- splitting of Al(CH₃)₃Cl* into Al(CH₃)₂Cl* + CH₃* on the mixed aluminum/rhodium-terminated RhAl(110) surface: RPBE//rev-vdW-DF2 (remark: a pose with a barely broken bond is lower) energy barrier for the surface reaction from the adsorbed initial state 0.06 eV
- amorphous In-Ga-Zn-O (In:Ga:Zn = 4:2:3), O atom (bonded to 2 In and 1 Ga; 3.74 Å from the defect) at an O vacancy holding one H (charge +1; as H on metal; the missing O was bonded to 3 In and 1 Zn; nearest metals In at 2.1 Å, In at 2.3 Å, Zn at 2.4 Å, In at 2.7 Å and Zn at 3.1 Å): HSE06 on r2SCAN geometries (remark: such values missed their lab check; a learned potential made the glass) ¹⁷O quadrupolar coupling constant C_Q 5.33 MHz